{"compound": "CsKGeSeS₂", "space_group": "C2/m", "method": "r²SCAN+rVV10 shifted to the HSE06 gap", "photon energy at which the direct absorption coefficient reaches 1 μm⁻¹ [eV]": 3.37, "calculated onset energy in excess of the band gap Eg [eV]": 0.43, "photon energy at which the direct absorption coefficient reaches 10 μm⁻¹ [eV]": 4.07, "coefficient of direct absorption for 589 nm light [per μm]": 0.00, "limiting efficiency of a 0.5-micrometre-thick solar cell based on the direct absorption spectrum [%]": 1.6}
{"compound": "sodium hexafluoroplatinate", "space_group": "P321", "method": "r²SCAN shifted to the HSE06 gap", "photon energy at which the direct absorption coefficient reaches 1 μm⁻¹ [eV]": 5.14, "calculated onset energy in excess of the band gap Eg [eV]": 0.10, "photon energy at which the direct absorption coefficient reaches 10 μm⁻¹ [eV]": 7.68, "coefficient of direct absorption for 589 nm light [per μm]": 0.00, "limiting efficiency of a 0.5-micrometre-thick solar cell based on the direct absorption spectrum [%]": 0.0}
{"compound": "TbTmO₂(OH)₂", "space_group": "Pm", "method": "r²SCAN shifted to the HSE06 gap", "remark": "4f levels left out", "photon energy at which the direct absorption coefficient reaches 1 μm⁻¹ [eV]": 6.18, "calculated onset energy in excess of the band gap Eg [eV]": 0.52, "photon energy at which the direct absorption coefficient reaches 10 μm⁻¹ [eV]": 6.61, "coefficient of direct absorption for 589 nm light [per μm]": 0.00, "limiting efficiency of a 0.5-micrometre-thick solar cell based on the direct absorption spectrum [%]": 0.0}
{"compound": "KYCdCl₆", "space_group": "P3̄1c", "method": "r²SCAN+rVV10 shifted to the HSE06 gap", "photon energy at which the direct absorption coefficient reaches 1 μm⁻¹ [eV]": 5.82, "calculated onset energy in excess of the band gap Eg [eV]": 0.04, "photon energy at which the direct absorption coefficient reaches 10 μm⁻¹ [eV]": 6.20, "coefficient of direct absorption for 589 nm light [per μm]": 0.00, "limiting efficiency of a 0.5-micrometre-thick solar cell based on the direct absorption spectrum [%]": 0.0}
{"compound": "Fe₂O(SO₄)₂·7H₂O", "space_group": "P1̄", "method": "r²SCAN+U+rVV10 shifted to the HSE06 gap", "photon energy at which the direct absorption coefficient reaches 1 μm⁻¹ [eV]": 3.99, "calculated onset energy in excess of the band gap Eg [eV]": 0.10, "photon energy at which the direct absorption coefficient reaches 10 μm⁻¹ [eV]": 4.22, "coefficient of direct absorption for 589 nm light [per μm]": 0.00, "limiting efficiency of a 0.5-micrometre-thick solar cell based on the direct absorption spectrum [%]": 0.0}
{"compound": "K₂MnSnF₆", "space_group": "R3̄", "method": "r²SCAN+U shifted to the HSE06 gap", "photon energy at which the direct absorption coefficient reaches 1 μm⁻¹ [eV]": 4.46, "calculated onset energy in excess of the band gap Eg [eV]": 0.35, "photon energy at which the direct absorption coefficient reaches 10 μm⁻¹ [eV]": 4.68, "coefficient of direct absorption for 589 nm light [per μm]": 0.00, "limiting efficiency of a 0.5-micrometre-thick solar cell based on the direct absorption spectrum [%]": 0.0}
{"compound": "InAlO3", "space_group": "R-3", "method": "r²SCAN shifted to the HSE06 gap", "photon energy at which the direct absorption coefficient reaches 1 μm⁻¹ [eV]": 4.54, "calculated onset energy in excess of the band gap Eg [eV]": 0.21, "photon energy at which the direct absorption coefficient reaches 10 μm⁻¹ [eV]": 5.25, "coefficient of direct absorption for 589 nm light [per μm]": 0.00, "limiting efficiency of a 0.5-micrometre-thick solar cell based on the direct absorption spectrum [%]": 0.0}
{"compound": "SrY₂PtO₅", "space_group": "P4/mbm", "method": "r²SCAN shifted to the HSE06 gap", "photon energy at which the direct absorption coefficient reaches 1 μm⁻¹ [eV]": 4.30, "calculated onset energy in excess of the band gap Eg [eV]": 0.04, "photon energy at which the direct absorption coefficient reaches 10 μm⁻¹ [eV]": 4.57, "coefficient of direct absorption for 589 nm light [per μm]": 0.00, "limiting efficiency of a 0.5-micrometre-thick solar cell based on the direct absorption spectrum [%]": 0.0}
{"compound": "lutetium thiophosphate", "space_group": "P2₁/c", "method": "r²SCAN+rVV10 shifted to the HSE06 gap", "photon energy at which the direct absorption coefficient reaches 1 μm⁻¹ [eV]": 3.54, "calculated onset energy in excess of the band gap Eg [eV]": 0.41, "photon energy at which the direct absorption coefficient reaches 10 μm⁻¹ [eV]": 4.21, "coefficient of direct absorption for 589 nm light [per μm]": 0.00, "limiting efficiency of a 0.5-micrometre-thick solar cell based on the direct absorption spectrum [%]": 1.5}
{"compound": "Sr3Pb(CO3)4", "space_group": "R32", "method": "r²SCAN shifted to the HSE06 gap+SOC", "photon energy at which the direct absorption coefficient reaches 1 μm⁻¹ [eV]": 4.79, "calculated onset energy in excess of the band gap Eg [eV]": 0.04, "photon energy at which the direct absorption coefficient reaches 10 μm⁻¹ [eV]": 4.89, "coefficient of direct absorption for 589 nm light [per μm]": 0.00, "limiting efficiency of a 0.5-micrometre-thick solar cell based on the direct absorption spectrum [%]": 0.0}
{"compound": "C₁₀H₁₀N₂O₃", "space_group": "P1̄", "method": "r²SCAN+rVV10 shifted to the HSE06 gap", "photon energy at which the direct absorption coefficient reaches 1 μm⁻¹ [eV]": 3.21, "calculated onset energy in excess of the band gap Eg [eV]": 0.16, "photon energy at which the direct absorption coefficient reaches 10 μm⁻¹ [eV]": 3.25, "coefficient of direct absorption for 589 nm light [per μm]": 0.00, "limiting efficiency of a 0.5-micrometre-thick solar cell based on the direct absorption spectrum [%]": 2.6}
{"compound": "RbZnIF2", "space_group": "Cmcm", "method": "r²SCAN+rVV10 shifted to the HSE06 gap", "photon energy at which the direct absorption coefficient reaches 1 μm⁻¹ [eV]": 4.52, "calculated onset energy in excess of the band gap Eg [eV]": 0.18, "photon energy at which the direct absorption coefficient reaches 10 μm⁻¹ [eV]": 6.05, "coefficient of direct absorption for 589 nm light [per μm]": 0.00, "limiting efficiency of a 0.5-micrometre-thick solar cell based on the direct absorption spectrum [%]": 0.0}
{"compound": "C₁₃H₁₃BrF₃NO₅", "space_group": "P1̄", "method": "r²SCAN+rVV10 shifted to the HSE06 gap", "photon energy at which the direct absorption coefficient reaches 1 μm⁻¹ [eV]": 4.65, "calculated onset energy in excess of the band gap Eg [eV]": 0.03, "photon energy at which the direct absorption coefficient reaches 10 μm⁻¹ [eV]": 4.68, "coefficient of direct absorption for 589 nm light [per μm]": 0.00, "limiting efficiency of a 0.5-micrometre-thick solar cell based on the direct absorption spectrum [%]": 0.0}
{"compound": "CsPaWO₆", "space_group": "Imma", "method": "r²SCAN shifted to the HSE06 gap", "photon energy at which the direct absorption coefficient reaches 1 μm⁻¹ [eV]": 4.05, "calculated onset energy in excess of the band gap Eg [eV]": 0.66, "photon energy at which the direct absorption coefficient reaches 10 μm⁻¹ [eV]": 4.30, "coefficient of direct absorption for 589 nm light [per μm]": 0.00, "limiting efficiency of a 0.5-micrometre-thick solar cell based on the direct absorption spectrum [%]": 0.3}
{"compound": "Sr₃ZrF₁₀", "space_group": "Cmcm", "method": "r²SCAN shifted to the HSE06 gap", "photon energy at which the direct absorption coefficient reaches 1 μm⁻¹ [eV]": 8.33, "calculated onset energy in excess of the band gap Eg [eV]": 0.11, "photon energy at which the direct absorption coefficient reaches 10 μm⁻¹ [eV]": 9.61, "coefficient of direct absorption for 589 nm light [per μm]": 0.00, "limiting efficiency of a 0.5-micrometre-thick solar cell based on the direct absorption spectrum [%]": 0.0}
{"compound": "Pb3P4O13", "space_group": "P-1", "method": "r²SCAN shifted to the HSE06 gap+SOC", "photon energy at which the direct absorption coefficient reaches 1 μm⁻¹ [eV]": 5.18, "calculated onset energy in excess of the band gap Eg [eV]": 0.14, "photon energy at which the direct absorption coefficient reaches 10 μm⁻¹ [eV]": 5.41, "coefficient of direct absorption for 589 nm light [per μm]": 0.00, "limiting efficiency of a 0.5-micrometre-thick solar cell based on the direct absorption spectrum [%]": 0.0}
{"compound": "strontium pyrophosphate", "space_group": "C2/m", "method": "r²SCAN shifted to the HSE06 gap", "photon energy at which the direct absorption coefficient reaches 1 μm⁻¹ [eV]": 7.70, "calculated onset energy in excess of the band gap Eg [eV]": 0.97, "photon energy at which the direct absorption coefficient reaches 10 μm⁻¹ [eV]": 8.53, "coefficient of direct absorption for 589 nm light [per μm]": 0.00, "limiting efficiency of a 0.5-micrometre-thick solar cell based on the direct absorption spectrum [%]": 0.0}
{"compound": "Ruddlesden–Popper NaSmTiO₄", "space_group": "P4/nmm", "method": "r²SCAN shifted to the HSE06 gap", "remark": "4f levels left out", "photon energy at which the direct absorption coefficient reaches 1 μm⁻¹ [eV]": 4.56, "calculated onset energy in excess of the band gap Eg [eV]": 0.30, "photon energy at which the direct absorption coefficient reaches 10 μm⁻¹ [eV]": 5.67, "coefficient of direct absorption for 589 nm light [per μm]": 0.00, "limiting efficiency of a 0.5-micrometre-thick solar cell based on the direct absorption spectrum [%]": 0.0}
{"compound": "PoCl₃F", "space_group": "C2/m", "method": "r²SCAN+rVV10 shifted to the HSE06 gap", "photon energy at which the direct absorption coefficient reaches 1 μm⁻¹ [eV]": 4.30, "calculated onset energy in excess of the band gap Eg [eV]": 0.35, "photon energy at which the direct absorption coefficient reaches 10 μm⁻¹ [eV]": 4.66, "coefficient of direct absorption for 589 nm light [per μm]": 0.00, "limiting efficiency of a 0.5-micrometre-thick solar cell based on the direct absorption spectrum [%]": 0.0}
{"compound": "Li2CdRuF8", "space_group": "Cmmm", "method": "r²SCAN shifted to the HSE06 gap", "photon energy at which the direct absorption coefficient reaches 1 μm⁻¹ [eV]": 4.07, "calculated onset energy in excess of the band gap Eg [eV]": 1.15, "photon energy at which the direct absorption coefficient reaches 10 μm⁻¹ [eV]": 6.31, "coefficient of direct absorption for 589 nm light [per μm]": 0.00, "limiting efficiency of a 0.5-micrometre-thick solar cell based on the direct absorption spectrum [%]": 0.1}
{"compound": "C9H9BrN2O4", "space_group": "P-1", "method": "r²SCAN+rVV10 shifted to the HSE06 gap", "photon energy at which the direct absorption coefficient reaches 1 μm⁻¹ [eV]": 3.43, "calculated onset energy in excess of the band gap Eg [eV]": 0.07, "photon energy at which the direct absorption coefficient reaches 10 μm⁻¹ [eV]": 4.05, "coefficient of direct absorption for 589 nm light [per μm]": 0.00, "limiting efficiency of a 0.5-micrometre-thick solar cell based on the direct absorption spectrum [%]": 1.5}
{"compound": "Bi₃O₄Br", "space_group": "Pnna", "method": "r²SCAN shifted to the HSE06 gap", "photon energy at which the direct absorption coefficient reaches 1 μm⁻¹ [eV]": 3.73, "calculated onset energy in excess of the band gap Eg [eV]": 0.15, "photon energy at which the direct absorption coefficient reaches 10 μm⁻¹ [eV]": 4.41, "coefficient of direct absorption for 589 nm light [per μm]": 0.00, "limiting efficiency of a 0.5-micrometre-thick solar cell based on the direct absorption spectrum [%]": 0.5}
{"compound": "aluminum chloride", "space_group": "R3̄", "method": "r²SCAN+rVV10 shifted to the HSE06 gap", "photon energy at which the direct absorption coefficient reaches 1 μm⁻¹ [eV]": 7.06, "calculated onset energy in excess of the band gap Eg [eV]": 0.22, "photon energy at which the direct absorption coefficient reaches 10 μm⁻¹ [eV]": 7.25, "coefficient of direct absorption for 589 nm light [per μm]": 0.00, "limiting efficiency of a 0.5-micrometre-thick solar cell based on the direct absorption spectrum [%]": 0.0}
{"compound": "CaNp₂Cl₈", "space_group": "C2/m", "method": "r²SCAN+rVV10 shifted to the HSE06 gap", "photon energy at which the direct absorption coefficient reaches 1 μm⁻¹ [eV]": 3.54, "calculated onset energy in excess of the band gap Eg [eV]": 0.05, "photon energy at which the direct absorption coefficient reaches 10 μm⁻¹ [eV]": 3.57, "coefficient of direct absorption for 589 nm light [per μm]": 0.00, "limiting efficiency of a 0.5-micrometre-thick solar cell based on the direct absorption spectrum [%]": 1.1}
{"compound": "Ra₂MnBr₆", "space_group": "P2₁/c", "method": "r²SCAN+U+rVV10 shifted to the HSE06 gap", "photon energy at which the direct absorption coefficient reaches 1 μm⁻¹ [eV]": 5.10, "calculated onset energy in excess of the band gap Eg [eV]": 0.28, "photon energy at which the direct absorption coefficient reaches 10 μm⁻¹ [eV]": 5.77, "coefficient of direct absorption for 589 nm light [per μm]": 0.00, "limiting efficiency of a 0.5-micrometre-thick solar cell based on the direct absorption spectrum [%]": 0.0}
{"compound": "LaSBr", "space_group": "P21/c", "method": "r²SCAN+rVV10 shifted to the HSE06 gap", "photon energy at which the direct absorption coefficient reaches 1 μm⁻¹ [eV]": 3.71, "calculated onset energy in excess of the band gap Eg [eV]": 0.06, "photon energy at which the direct absorption coefficient reaches 10 μm⁻¹ [eV]": 4.23, "coefficient of direct absorption for 589 nm light [per μm]": 0.00, "limiting efficiency of a 0.5-micrometre-thick solar cell based on the direct absorption spectrum [%]": 0.5}
{"compound": "ordered Cs₀.₅Li₀.₅CuI₂", "space_group": "I222", "method": "r²SCAN+rVV10 shifted to the HSE06 gap", "photon energy at which the direct absorption coefficient reaches 1 μm⁻¹ [eV]": 4.26, "calculated onset energy in excess of the band gap Eg [eV]": 0.42, "photon energy at which the direct absorption coefficient reaches 10 μm⁻¹ [eV]": 4.26, "coefficient of direct absorption for 589 nm light [per μm]": 0.00, "limiting efficiency of a 0.5-micrometre-thick solar cell based on the direct absorption spectrum [%]": 0.0}
{"compound": "YCrCl₆", "space_group": "C2", "method": "r²SCAN+U+rVV10 shifted to the HSE06 gap", "photon energy at which the direct absorption coefficient reaches 1 μm⁻¹ [eV]": 4.26, "calculated onset energy in excess of the band gap Eg [eV]": 0.23, "photon energy at which the direct absorption coefficient reaches 10 μm⁻¹ [eV]": 4.50, "coefficient of direct absorption for 589 nm light [per μm]": 0.00, "limiting efficiency of a 0.5-micrometre-thick solar cell based on the direct absorption spectrum [%]": 0.0}
{"compound": "Tl₂ScInBr₆", "space_group": "R3̄", "method": "r²SCAN+rVV10 shifted to the HSE06 gap", "photon energy at which the direct absorption coefficient reaches 1 μm⁻¹ [eV]": 3.16, "calculated onset energy in excess of the band gap Eg [eV]": 0.27, "photon energy at which the direct absorption coefficient reaches 10 μm⁻¹ [eV]": 3.23, "coefficient of direct absorption for 589 nm light [per μm]": 0.00, "limiting efficiency of a 0.5-micrometre-thick solar cell based on the direct absorption spectrum [%]": 3.0}
{"compound": "MgCr₂O(PO₄)₂", "space_group": "Pnma", "method": "r²SCAN+U shifted to the HSE06 gap", "photon energy at which the direct absorption coefficient reaches 1 μm⁻¹ [eV]": 4.44, "calculated onset energy in excess of the band gap Eg [eV]": 0.46, "photon energy at which the direct absorption coefficient reaches 10 μm⁻¹ [eV]": 4.85, "coefficient of direct absorption for 589 nm light [per μm]": 0.00, "limiting efficiency of a 0.5-micrometre-thick solar cell based on the direct absorption spectrum [%]": 0.0}
{"compound": "Li₆H₅F", "space_group": "C2/m", "method": "r²SCAN shifted to the HSE06 gap", "photon energy at which the direct absorption coefficient reaches 1 μm⁻¹ [eV]": 5.11, "calculated onset energy in excess of the band gap Eg [eV]": 0.15, "photon energy at which the direct absorption coefficient reaches 10 μm⁻¹ [eV]": 5.46, "coefficient of direct absorption for 589 nm light [per μm]": 0.00, "limiting efficiency of a 0.5-micrometre-thick solar cell based on the direct absorption spectrum [%]": 0.0}
{"compound": "SrCaCdF₆", "space_group": "P3̄1c", "method": "r²SCAN shifted to the HSE06 gap", "photon energy at which the direct absorption coefficient reaches 1 μm⁻¹ [eV]": 7.68, "calculated onset energy in excess of the band gap Eg [eV]": 0.51, "photon energy at which the direct absorption coefficient reaches 10 μm⁻¹ [eV]": 8.23, "coefficient of direct absorption for 589 nm light [per μm]": 0.00, "limiting efficiency of a 0.5-micrometre-thick solar cell based on the direct absorption spectrum [%]": 0.0}